DFT results

We ran r2SCAN on the Mn-Co-Ga compound Mn5Co6Ga (Cmmm) (remark: 26% if the elements aren't told apart) and found that its relative area of the most exposed facet family in the Wulff construction is 18 %.